Calculated properties

[r2SCAN] Ag2AlInCl8 (space group P-1) (remark: doubtful): hole effective mass (harmonic mean over directions) = 3.903 m₀
[rev-vdW-DF2] WMoSe₂Te₂ (space group P6̄m2), selenium-site sulfur, 1 out of 8: energy of substitution = -0.4 eV